First-principles data

Within PBEsol ΔSCF on r²SCAN+rVV10 geometries, a C atom (in C7H20HfN3; bonded to 3 H and C; one of 2 alike) of the adsorbed product of the step O-Hf(NEtMe)3* + MeNH2 → O-Hf(NHMe)(NEtMe)2* + HNEtMe (earlier: Hf(NEtMe)4 binds at O-H and loses NEtMe as HNEtMe) on OH-terminated α-cristobalite SiO2(101) bearing 4.9 single Si–OH groups per square nanometer (adsorbate coverage of 0.61 per nm²) (remark: its lab check passed, but had no case like this; the product may have lower forms) is found to have a core-level C 1s binding energy (from the vacuum level of the adsorbate-free surface, calibrated to one measured line) of 289.75 eV.